Simulation summary

Pca2₁ ZrO2 with 3.12% Be on cation sites, compensated by vacancies on 1.56% of O sites, film orientation (001), biaxial strain 0%, alloy model: one Zr31BeO63 SQS, domain state: single, tensor axes: 1 = long axis, 3 = P direction from the fluorite reference by r²SCAN+rVV10 (remark: not checked against measurements) => elastic constant C11 345 GPa, elastic constant C22 359 GPa, elastic constant C33 343 GPa, elastic constant C23 109 GPa, elastic constant C13 109 GPa, elastic constant C12 140 GPa
wz-GaN:Ca,Nb with 33.3% Ca and 16.7% Nb as percentages of all cation sites, zero stress, one Ga24Ca16Nb8N48 special quasirandom structure (SQS), single-domain by DFT-r2SCAN (remark: not checked against measurements) => elastic constant C11 146 GPa, elastic constant C12 76 GPa, elastic constant C13 67 GPa, elastic constant C33 99 GPa, elastic constant C44 43 GPa
gadolinium-doped wurtzite GaN (33.3% of cation sites), (0001) film, biaxial strain ε = -2%, one Ga32Gd16N48 quasirandom cell, no domain walls by DFT-r2SCAN (remark: not checked against measurements) => elastic constant C11 227 GPa, elastic constant C12 124 GPa, elastic constant C13 119 GPa, elastic constant C33 249 GPa, elastic constant C44 45 GPa
polar orthorhombic HfO2 containing Zr on 50% of the cation sites in a planar arrangement, adjacent cation planes normal to the b axis being filled in turn, σ = 0, Hf16Zr16O64 simulation cell, monodomain, direction 1 = longest axis, direction 3 = +P defined from the fluorite structure by DFT-PBEsol (remark: not checked against measurements) => elastic constant C11 381 GPa, elastic constant C22 389 GPa, elastic constant C33 377 GPa, elastic constant C23 129 GPa, elastic constant C13 117 GPa, elastic constant C12 151 GPa
gallium-doped wurtzite Al0.75Sc0.25N (8.33% of cation sites), (0001) film, biaxial strain ε = -1%, one Al32Sc12Ga4N48 quasirandom cell, no domain walls by DFT-r2SCAN (remark: not checked against measurements) => elastic constant C11 339 GPa, elastic constant C12 154 GPa, elastic constant C13 128 GPa, elastic constant C33 282 GPa, elastic constant C44 97 GPa
magnesium-doped wurtzite ZnO (16.7% of cation sites), zero stress, one Zn40Mg8O48 special quasirandom structure (SQS), single-domain by DFT-r2SCAN (remark: not checked against measurements) => elastic constant C11 208 GPa, elastic constant C12 124 GPa, elastic constant C13 109 GPa, elastic constant C33 210 GPa, elastic constant C44 41 GPa
wurtzite GaN with Zn on 16.7% of the cation sites and Ti on 16.7% of the cation sites, stress-free, one quasi-random Ga32Zn8Ti8N48 cell, single domain by r²SCAN+rVV10 (remark: not checked against measurements) => elastic constant C11 314 GPa, elastic constant C12 139 GPa, elastic constant C13 114 GPa, elastic constant C33 320 GPa, elastic constant C44 79 GPa
gadolinium-doped wurtzite Al0.67Sc0.33N (16.7% of cation sites), zero stress, one Al24Sc16Gd8N48 special quasirandom structure (SQS), single-domain by DFT (LDA) (remark: not checked against measurements) => elastic constant C11 251 GPa, elastic constant C12 153 GPa, elastic constant C13 134 GPa, elastic constant C33 164 GPa, elastic constant C44 90 GPa